Computed values

With r2SCAN+rVV10, we obtain for triclinic CoC₄H₂O₄·3H₂O (No. 2) (remark: the magnetic order is undecided) a site magnetic moment (max.) of 2.60 μB, a Js of 0.19 T and a ferromagnetic stabilization energy relative to the lowest competing magnetic order of 0.0 meV per magnetic atom.